Simulation summary

- C10H8Br2F2N2Pt (space group P-1), at 0.5 GPa: DFT-HSE06 calculated minimum vertical band gap 3.445 eV
- LaAuO2 (space group Pnnm, #58), +1.5% biaxial strain in the (010) plane: DFT-HSE06 effective mass of electrons 0.39 mₑ
- HfTiGe (space group P-62m, #189): DFT (LDA) (remark: doubtful: it includes the strain energy of another functional's geometry) E_form -0.75 eV atom⁻¹
- Mn2Hf2CSi2 (space group I4/mmm), no spin: DFT-HSE06 calculated band gap E_g 0.00 eV
- Hf4GaGeC2 (space group P-6m2, #187): rSCAN DOS near E_F (about ±0.2 eV) 0.325 states/eV per atom
- Sn4PbSiN2 (space group P2/m, #10): DFT-HSE06 bulk elastic modulus 66 GPa
- Ba4Mg3Zn (space group P4/mmm, #123), -1.2% biaxial strain in the (001) plane: DFT (LDA) DOS near E_F (about ±0.2 eV) 0.828 states/eV per atom, strain energy 0.813 meV/atom, direction-averaged in-plane stress σ_ip (positive for tension) -0.337 GPa
- Mg2ZrGeN4 (space group P2/m, #10): PET-OMat-S (machine-learned potential) E_form -0.81 eV atom⁻¹
- Ca2AuCu4As3 (space group P-4m2), +2.4% biaxial strain in the (001) plane: DFT-HSE06 DOS near E_F (about ±0.2 eV) 0.181 states/eV per atom
- Hg3Zn5S6Se2 (space group P3m1): MACE-MPA-0 (machine-learned potential) stiffness matrix element C44 17.65 GPa, Poisson's ratio (Hill) 0.333, v_L (polycrystal) 3.798 km/s, shear sound speed (polycrystalline) 1.902 km/s, Θ_D (elastic) 222.0 K
- Pb2CdSnTe4 (space group P4mm, #99), P4mm order with 29% unlike pairs: DFT-r2SCAN (remark: doubtful) DOS near E_F (about ±0.4 eV) 0.139 states/eV per atom
- U2Ir2Ga (space group P4/mbm, #127): DFT (LDA) (remark: doubtful) V/N 18.8 Å^3/atom
- InAlSe2 (space group P4/mmm, #123): DFT-HSE06 DOS near E_F (about ±0.2 eV) 0.387 states/eV per atom, Fermi-surface average of v_F 9.233 10⁵ m/s
- KAlSe2 (space group I4/mcm, #140), -1.2% biaxial strain in the (001) plane: PBEsol+D3(BJ) V/N 23.2 Å^3/atom
- La4AsSe7 (space group P-4m2, #115), on the lattice of La4AsTe7: DFT-HSE06 DOS near E_F (about ±0.4 eV) 0.174 states/eV per atom
- BiSbO4 (space group I4_1/amd, #141): DFT-r2SCAN E_form -1.32 eV atom⁻¹
- NaAlSiSe4 (space group I-4, #82): HSE06+BSE E_b^exc of the direct-exciton ground state 0.468 eV, lowest bright exciton energy 3.640 eV, RI at 589 nm (incl. excitons) 2.511
- Ta6W5Nb (space group Immm, #71), -1% biaxial strain in the (001) plane: HISS DOS near E_F (about ±0.4 eV) 0.708 states/eV per atom, strain energy 2.251 meV/atom, direction-averaged in-plane stress σ_ip (positive for tension) -2.738 GPa
- VWO5 (space group C2/c, #15): vdW-DF-cx (remark: doubtful: it includes the strain energy of another functional's geometry) E_form -2.37 eV atom⁻¹
- BeAg2GeS4 (space group I-42m): DFT-r2SCAN bulk elastic modulus 71 GPa
- BaIrRhP2 (space group I-4m2): DFT-PBEsol DOS near E_F (about ±0.2 eV) 0.522 states/eV per atom, Hill-averaged shear modulus G_H 56.35 GPa, Hill Young's modulus E_H 143.5 GPa, stiffness matrix element C11 227.8 GPa, stiffness matrix element C12 103.1 GPa, stiffness matrix element C13 56.08 GPa
- AuNi2VS4 (space group P-42m), on the lattice of AgNi2VS4: N12 magnetic moment 0.17 μB/atom
- Ni3N2 (space group R-3c, #167): MS-PBEl calculated band gap E_g 0.00 eV
- VNi2 (space group I4/mmm, #139): DFT-PBEsol (remark: without LO-TO splitting) highest Γ-point phonon frequency 279 cm^-1